We ran ωB97X-D3(BJ) on gaseous SiCl3(acac) (name: (acetylacetonato)trichlorosilane) and found that its Hirshfeld atomic charge of Si is 0.38 e, its lowest Cl Hirshfeld atomic charge is -0.22 e, its most positive Cl net atomic charge by Hirshfeld partitioning is -0.14 e and its Hirshfeld charge on the acac ligand is 0.14 e.

When gaseous SiH3(OCH2CF3)⁻ (doublet, anion of: (2,2,2-trifluoroethoxy)silane) is calculated with ωB97X-D3(BJ) (remark: the ion is at best metastable), the Hirshfeld atomic charge of Si is -0.06 e, the minimum q_Hirshfeld among terminal H ligands of the central Si atom is -0.18 e, the maximum Hirshfeld charge among terminal H ligands on the Si center is -0.13 e, the Hirshfeld charge on the 2,2,2-trifluoroethoxo ligand is -0.49 e, the spin population (Hirshfeld) of the silicon atom is 0.65 and the minimum Hirshfeld spin population on a terminal H atom bonded to the central Si is 0.01.

When gaseous SiO⁻ (doublet, anion of: silicon monoxide) is calculated with ωB97X-D3(BJ) (remark: more diffuse functions might bind the anion more), the Hirshfeld atomic charge of Si is -0.42 e, the Hirshfeld atomic charge of O is -0.58 e, the spin population (Hirshfeld) of the silicon atom is 0.86 and the spin population (Hirshfeld) of the oxygen atom is 0.14.

We ran ωB97X-D3(BJ) on gaseous SiS⁻ (doublet, anion of: silicon monosulfide) and found that its Hirshfeld atomic charge of Si is -0.42 e, its Hirshfeld atomic charge of S is -0.58 e, its spin population (Hirshfeld) of the silicon atom is 0.81 and its spin population (Hirshfeld) of the sulfur atom is 0.20.